Computed values

α-germanium, Mn interstitial, at the measured lattice, charge +2, spin 5/2, about Td symmetry, nucleus: Ge with 4 Ge at 2.45 to 2.52 Å and 1 Mn at 2.58 Å, 2.58 Å from the atom with the most spin, mean of 4 alike | DD-PBE0 on HSE06 geometries (remark: the isotropic part lacks core polarization) | isotropic ⁷³Ge hyperfine constant: 0.71 MHz | anisotropic ⁷³Ge hyperfine coupling constant b (A∥ = a + 2b): 0.52 MHz
α-quartz GeO2 (space group P3121), Hf on Ge's site next to N on O's site, charge +1, spin 1, about C1 symmetry, nucleus: Ge with 3 O at 1.73 Å and 1 N at 1.90 Å, 1.9 Å from the atom with the most spin | r2SCAN on HSE06 geometries (remark: the isotropic part lacks core polarization) | isotropic ⁷³Ge hyperfine constant: 17.5 MHz | anisotropic ⁷³Ge hyperfine coupling constant b (A∥ = a + 2b): 0.69 MHz